Calculated properties

Cr2WMoN4 (P-6m2), (11-20) surface, 4.2 Å film
functional: HSE
remark: doubtful: the cells may be in different spin or electronic states, so their differences needn't come from the stated change
E_vac − E_F: 4.01 eV

trigonal Al3 Fe1 Si2 Ti3 (#157), Ga replacing Si, 1/6 substitution
functional: rMS-RPBEl
remark: doubtful: it includes the strain energy of another functional's geometry
substitutional energy: 0.13 eV

cubic Co1 Ir1 Sc1 Sn1 (#216), (110) surface, 8.9 Å thick film
functional: r²SCAN
⟨d_NN⟩: 2.662 Å
slab thickness between the outermost nuclei: 7.022 Å
separation of the closest pair of atoms: 2.590 Å

tetragonal In2 La1 Mg1 Zn1 (#119)
functional: PET-OMat-S (machine-learned potential)
cell volume per atom: 25.2 A^3/atom

orthorhombic Al3 Ta1 Ti2 (#65), neutral Ti monovacancy, 36-atom cell, chemical potentials of the pure elements
functional: r²SCAN
energy of formation: 2.45 eV

orthorhombic In1 Sn1 (#59)
functional: OFR2
calculated E_g: 0.00 eV
experiment: In1 Sn1 (phase not stated): band gap = 0 eV (a metal, no gap)

trigonal As1 Te2 Y3 (#164), La replacing Y (next to 3 As and 3 Te), 1/12 substitution
functional: GGA-PBEsol
density of electronic states g(E) within roughly 0.4 eV on either side of the Fermi level: 0.481 states/eV per atom

6H-BaFeO3 (#194)
functional: r2SCAN+rVV10
density of electronic states g(E) within roughly 0.4 eV on either side of the Fermi level: 0.228 states/eV per atom
electron spin polarization in an energy window around E_F: -92.13 %
highest spin moment of any atom: 3.751 Bohr magnetons

monoclinic Ge4 Ir3 Pt1 (#6), neutral Ir monovacancy (site 1 of 3), 32-atom cell, chemical potentials of the pure elements
functional: HSE
remark: doubtful: it includes the strain energy of another functional's geometry
energy of formation: 1.17 eV

monoclinic Al8 La3 Sr1 (#8)
functional: MS0
density of electronic states g(E) within roughly 0.4 eV on either side of the Fermi level: 0.526 states/eV per atom

Y2CoAg (P4/mmm)
functional: GGA-PBEsol
remark: without LO-TO splitting
highest phonon wavenumber at q = 0 (without LO–TO splitting): 180 1/cm

Y3Cu (P4/mmm), (110) surface, 9.8 Å film
functional: DFT-LDA
E_vac − E_F: 2.43 eV

trigonal Al7 Zn2 (#162), (10-10) surface, 12.7 Å thick film
functional: HSE
density of electronic states g(E) within roughly 0.2 eV on either side of the Fermi level: 0.358 states/eV per atom

cubic Bi1 C1 La3 (#221)
functional: r2SCAN+SOC
density of electronic states g(E) within roughly 0.4 eV on either side of the Fermi level: 0.703 states/eV per atom

monoclinic Cr1 Cs4 S3 Se1 (#8)
functional: PET-OMat-S (machine-learned potential)
polycrystalline transverse sound velocity: 1.228 km s⁻¹
θ_D from elastic constants: 120.3 K

orthorhombic Br1 O4 Y3 (#63), I replacing Br, 1/4 substitution
functional: HSE
lattice parameter a: 4.076 Å
unit-cell edge length b: 11.74 Å
lattice parameter c: 11.60 Å
average of the 24 shortest interatomic distances from the doping site: 3.616 Å
change in cell volume per atom: 0.800 %

Pd3 S8 V2, P replacing S (3-fold site) in a sheet, 3.12% P-doped
functional: GGA-PBEsol
highest spin moment of any atom: 0.252 Bohr magnetons

AgZn2Ga (P4/mmm), (110) surface, 4.8 Å film
functional: GGA-PBEsol
surface formation energy: 0.61 J/m2

orthorhombic Pd3 Te2 (#72), (010) surface, 10.9 Å thick film
functional: HSE12
calculated E_g: 0.00 eV

V3Cr2Ru (P4/mmm)
functional: HSE
calculated E_g: 0.00 eV

hexagonal Co2 Sc1 (#194)
functional: r²SCAN
magnetization M: 0.83 μB per atom

monoclinic Ga2 In1 Se3 (#12)
functional: HSE06+D3
cell volume per atom: 26.8 A^3/atom

Mo4 W5, film with its surfaces parallel to the (100) planes, thickness of about 9 Å, with substitution of the outermost W by Ta
functional: r²SCAN
E_vac − E_F: 4.14 eV

monoclinic Pt1 Ta2 Te6 (#12)
functional: optPBE-vdW
calculated E_g: 0.00 eV

tetragonal Mg1 Ti1 Zr2 (#123), (110) surface, 6.4 Å thick film
functional: SOGGA
density of electronic states g(E) within roughly 0.2 eV on either side of the Fermi level: 1.552 states/eV per atom

triclinic I2 S2 Ti1 (#2), 2D form, thickness 1 layer
functional: HISS
calculated E_g: 2.14 eV

FeCoPt (I4mm), (110) surface, 3.8 Å film
functional: GGA-PBEsol
density of electronic states g(E) within roughly 0.2 eV on either side of the Fermi level: 1.208 states/eV per atom
electron spin polarization in an energy window around E_F: -67.81 %
highest spin moment of any atom: 3.040 Bohr magnetons

tetragonal Au5 Pt4 (#139)
functional: GGA-PBEsol
remark: without LO-TO splitting
highest phonon wavenumber at q = 0 (without LO–TO splitting): 155 1/cm

trigonal Ag1 Cu2 Ru1 (#156), (11-20) surface, 4.0 Å thick film
functional: GGA-PBEsol
magnetization M: 0.18 μB per atom

monoclinic Sc3 Zr1 (#12), Nb replacing Sc (site 1 of 3), 1/24 substitution
functional: r²SCAN
lattice parameter a: 6.493 Å
unit-cell edge length b: 6.495 Å
lattice parameter c: 9.623 Å
average of the 12 shortest interatomic distances from the doping site: 3.153 Å
change in cell volume per atom: -1.176 %

VWAs8 (C2)
functional: v2-sregTM
density of electronic states g(E) within roughly 0.4 eV on either side of the Fermi level: 0.334 states/eV per atom

orthorhombic Hf2 Si3 Zr4 (#38)
functional: PET-MAD-S 1.6 (machine-learned potential)
formation energy per atom: -0.77 eV per atom